Simulation summary

- amorphous HfO₂ surface with an OH density of 6.7 nm⁻², reaction O-H* + HfCp(NMe2)3 → O-Hf(C5H5)(NMe2)2* + HNMe2 (HfCp(NMe2)3 = (cyclopentadienyl)tris(dimethylamido)hafnium) at a full inhibitor layer of hexanethiol (bound by HexSH + OH* → C6H13S* + H2O; 4.2 per nm²), less one molecule per cell,, 1.19 nm² supercell, gas pressure 10 Pa: transition-state theory on HSE06-D3(BJ)//r2SCAN+rVV10 (remark: not checked against measurements; a surface atom is drawn up, over an unknown barrier; an unconfirmed saddle; one patch of a glass that a learned potential made; with estimated vibrations) log k (base 10, k in s⁻¹) for the surface reaction from the adsorbed state at 250 °C -9.0
- amorphous SiO₂ surface with an OH density of 4.1 nm⁻², reaction O-[C4H12NSi]* + Hf(MeCp)2Me(OMe) → O-Hf(MeCp)2(OMe)* + [C4H12NSi]Me (Hf(MeCp)2Me(OMe) = methoxo(methyl)bis(methylcyclopentadienyl)hafnium) at a full inhibitor layer of bis(dimethylamino)dimethylsilane (bound by SiMe2(NMe2)2 + H* → SiC4H12N* + C2H7N; 2.1 per nm²), 1.45 nm² supercell, gas pressure 10 Pa: transition-state theory on rev-vdW-DF2//r2SCAN+rVV10 (remark: not checked against measurements; a higher saddle may lie on the way; an unconfirmed saddle; one patch of a glass that a learned potential made; the slab has a lower form; with estimated vibrations) log k (base 10, k in s⁻¹) for the surface reaction from the adsorbed state at 250 °C -14.9